the product complex of the gas-phase ligand exchange BH2Br + AlH3 → BH3 + AlH2Br, singlet / ωB97M-V//ωB97X-D3(BJ) (remark: not checked against measurements) / H − H(separated reactants) at 298 K: -229.4 kJ/mol
prereaction complex for the ligand exchange HfH3I(g) + SiH4(g) → HfH4(g) + SiH3I(g), total electron spin 0 / ωB97M-V//ωB97X-D3(BJ) (remark: not checked against measurements) / H − H(separated reactants) at 298 K: -31.5 kJ/mol
the reactant complex of the gas-phase ligand exchange Ti(N(CH3)2)2Cl2 + BH3 → TiH(N(CH3)2)Cl2 + BH2N(CH3)2, singlet / PW6B95-D3(BJ)//ωB97X-D3(BJ) (remark: not checked against measurements) / H − H(separated reactants) at 298 K: -67.9 kJ/mol
reactant complex of the gas-phase ligand exchange GaF3 + Si(CH3)3(N(CH3)2) → Ga(N(CH3)2)F2 + SiF(CH3)3, total electron spin 0 / r2SCAN-D4//ωB97X-D3(BJ) (remark: not checked against measurements) / H − H(separated reactants) at 298 K: -185.3 kJ/mol